Calculated properties

When BaAuGa (P-6m2) is calculated with r2SCAN, the logarithmic volume derivative of the magnetic moment is 1.75 and the bulk modulus under hydrostatic loading is 45.5 GPa.
We ran r2SCAN on Yb2MgSi2 (P4/mbm) and found that its logarithmic volume derivative of the magnetic moment is -1.51 and its bulk modulus under hydrostatic loading is 62.3 GPa.
We ran r2SCAN on rhombohedral Ca<sub>3</sub>YNi<sub>8</sub> (No. 160) and found that its logarithmic volume derivative of the magnetic moment is 4.31 and its bulk modulus under hydrostatic loading is 106 GPa.
We ran r2SCAN on Ni5AuSe8 (F-43m) and found that its logarithmic volume derivative of the magnetic moment is 4.86 and its bulk modulus under hydrostatic loading is 85.7 GPa.